With r²SCAN+rVV10, we obtain for a free-standing (110) film of 8 cation layers cut from monoclinic (P21/c) ZrO2 (with 5 H2O taken up on each face per 39 Å² cell) (remark: not checked against measurements) a bulk-referenced out-of-plane strain between cation planes 1 and 2 (labeled from the surface, two-face average) of 2.8 %, a bulk-referenced out-of-plane strain between cation planes 2 and 3 (labeled from the surface, two-face average) of -1.8 %, a bulk-referenced out-of-plane strain between cation planes 3 and 4 (labeled from the surface, two-face average) of 1.9 % and a bulk-referenced out-of-plane strain between cation planes 4 and 5 (labeled from the surface, two-face average) of -0.9 %.
Calculations on a substrate-free HfO2 film 8 cation layers thick, cut parallel to the (112) plane of the tetragonal P42/nmc crystal (H2O adsorbed on both surfaces at 4 per 36 Å² each, indexed to lattice parameters 3.6, 3.6 and 5.2 Å) with r²SCAN+rVV10 (remark: not checked against measurements; it may have no barrier to the lower form; only metastable) yield a bulk-referenced out-of-plane strain between cation planes 1 and 2 (labeled from the surface, two-face average) of -8.3 %, a bulk-referenced out-of-plane strain between cation planes 2 and 3 (labeled from the surface, two-face average) of 8.7 %, a bulk-referenced out-of-plane strain between cation planes 3 and 4 (labeled from the surface, two-face average) of -2.5 % and a bulk-referenced out-of-plane strain between cation planes 4 and 5 (labeled from the surface, two-face average) of 3.8 %.